Calculated properties

At the rev-vdW-DF2 level, a nanosheet of In2SeS (2L, θ = 180°, S atop Se) shows a bilayer binding energy of 0.152 J/m².